compound, space group, case, functional, remark, result
monoclinic HfO2, P21/c, "Mo on Hf's site, net spin 1 μB at charge +1 and 2 μB at charge 0", r2SCAN + one-dimensional multiphonon theory with HSE06 coupling, "other routes probably dominate; such values missed their lab check badly, and real capture can be far faster", "electron trapping cross-section at 300 K, direct multiphonon mechanism, trap charge +1 before capture 5.7e-21 cm²"
InGaZnO4, P2/m, "vanadium (V, which isn't a vacancy) on Ga's site, with its cations ordered, net spin 1 μB at charge +1 and 2 μB at charge 0", DD-r2SCAN + one-dimensional multiphonon theory with HSE06 coupling, "the carrier changes its orbital on the way; from an extrapolated curve; depends on where the coupling is taken; such values missed their lab check badly, and real capture can be far faster", hole capture cross section by direct multiphonon emission at 300 K for the defect in charge state 0 1.9e-21 cm²
β-silicon nitride, -, "Ti_i center, overall spin moment 2 μB when the defect charge is 0, 1 μB when it is -1, metastable arrangement when it is 0", r2SCAN + one-dimensional multiphonon theory with HSE06 coupling, "one charge is never the lowest (negative U); depends on where the coupling is taken; such values missed their lab check badly, and real capture can be far faster", "electron trapping cross-section at 300 K, direct multiphonon mechanism, trap charge 0 before capture 1.1e-18 cm²"
4H-silicon carbide, P63mc, "S_C center, at the h site of C, total magnetic moment 1 μ_B for q = +1 and 0 μ_B for q = 0", r2SCAN + one-dimensional multiphonon theory with HSE06 coupling, "near or past the s-wave limit, so it only shows fast capture; such values missed their lab check badly, and real capture can be far faster", "electron trapping cross-section at 300 K, direct multiphonon mechanism, trap charge +1 before capture 3.5e-13 cm²"